compound, system, theory, remark, absolute difference in E_vac between the top and bottom surfaces [eV]
vacuum-separated ZrO2 (101) slab containing 5 cation planes and constructed from the tetragonal structure (space group P42/nmc), "orientation given for a 3.6 × 3.6 × 5.2 Å bulk cell, each surface carrying 1 adsorbed NH3 per 45 Å²", LDA on r²SCAN+rVV10 geometries, not checked against measurements; sensitive to the arrangement of H, 0.01
vacuum-separated HfO2 (100) slab containing 8 cation planes and constructed from the tetragonal structure (space group P42/nmc), "orientation given for a 3.6 × 3.6 × 5.2 Å bulk cell, each surface carrying 1 adsorbed HF per 37 Å²", HSE06 on r²SCAN+rVV10 geometries, not checked against measurements; it may have no barrier to the lower form; sensitive to the arrangement of H; only metastable, 0.01
isolated slab with 6 metal-atom layers built from bulk antipolar Pbca Hf0.5Zr0.5O2 in the (100) orientation, "10.0 × 5.2 × 5.1 Å cell setting, Hf/Zr ordered in alternate layers, substitutional NH on 1 O site(s) per 27 Å² of each surface", LDA on r²SCAN+rVV10 geometries, not checked against measurements; sensitive to the arrangement of H, 0.00